DFT results

| Compound | Space group | Method | Shear modulus [GPa] | Young's modulus [GPa] |
|---|---|---|---|---|
| CuAuWTe4 | No. 40 | DFT (r2SCAN) | 13 | 31 |
| PdScTe | No. 216 | DFT (r2SCAN) | 12 | 36 |
| NaAlCr4O8 | F-43m | r²SCAN+U | 69 | 183 |
| TlMoO4 | No. 147 | DFT (r2SCAN) | 11 | 25 |
| LiCa3Al6O12 | Cmm2 | DFT (r2SCAN) | 28 | 69 |
| Zr3BeB5 | No. 38 | DFT (r2SCAN) | 214 | 485 |
| TiVRe2 | No. 225 | DFT (PBEsol) | 124 | 324 |
| lutetium lithium fluoride (LiLuF4) | No. 112 | DFT (r2SCAN) | 29 | 80 |